Computed values

Crystal; Symmetry; Case; Theory; Vacuum work function [eV]
Ta2W3Mo4(11-20) surface; P-3m1; 6.7 Å thick film; HSE06; 4.8